r²SCAN gives BaSrScSbO6 [R3] (on the lattice of BaSrScBiO6) an average electron effective mass of 0.59 m0.

r²SCAN predicts that the Ta-Co-Al compound TaCoAl [P-62m] has a mean atomic volume of 14.1 Å³ per atom.